Computed values

Compound & Symmetry & Method & Electronic DOS at the Fermi energy [per eV per atom] \\
\hline
Ti5Co & P63/mmc & r2SCAN & 1.15 \\
CuPd5P & No. 123 & r2SCAN & 0.42 \\
Pd7Y3As4 & No. 12 & r2SCAN & 0.52 \\
Al4Pt4Y3 & No. 71 & r2SCAN & 0.59 \\
Al4Rh2LaSr & No. 38 & r2SCAN & 0.46 \\
InY2As & No. 166 & r2SCAN+rVV10 & 0.40 \\
ZnAg2Ba & No. 160 & r2SCAN & 0.50 \\
TiNi5Al4 & P4/mmm & r2SCAN & 0.60 \\
ScMgTi & P4/nmm & r2SCAN & 0.77 \\
Cr5HgSe8 & No. 12 & r2SCAN & 0.29 \\
OsRuRbO6 & No. 74 & r2SCAN & 0.22 \\
Ti2Ni2IrCuAl2 & P-4m2 & r2SCAN & 0.59 \\
Ni2BiTe3 & No. 166 & r2SCAN+rVV10 & 0.46 \\
Tl2Pt3 & No. 194 & r2SCAN & 0.10 \\
ZnCo3Mn2 & No. 65 & r2SCAN & 0.74 \\
Mn3B & No. 63 & r2SCAN & 0.23 \\
Y2Cu4Ga3Al & P-4m2 & r2SCAN & 0.45 \\
Pd4Ni & No. 166 & r2SCAN & 0.79 \\
Cr9W4 & No. 166 & r2SCAN & 0.66 \\
Au3PdLa2 & No. 25 & r2SCAN & 0.63 \\
Pt6Y2Ge & No. 164 & r2SCAN & 0.34 \\
Ta2NbSi6 & C222 & r2SCAN & 0.32 \\
Pt5Hf & No. 65 & r2SCAN & 0.64 \\
AuGeS & Pmn21 & r2SCAN & 0.37 \\